Calculated properties

PBEsol on HSE06 geometries predicts that Ca on Hf's site next to Si on Hf's site in monoclinic HfO2 (P21/c) (charge -1, spin 1/2, about C1 symmetry, nucleus: Hf with 7 O at 2.05 to 2.23 Å, 3.1 Å from the atom with the most spin) (remark: this charge is never the stable one; the isotropic part lacks core polarization) has an isotropic component of the ¹⁷⁷Hf hyperfine tensor of -8.37 MHz and a ¹⁷⁷Hf dipolar HFC A_dip (A∥ = A_iso + 2A_dip) of -0.38 MHz.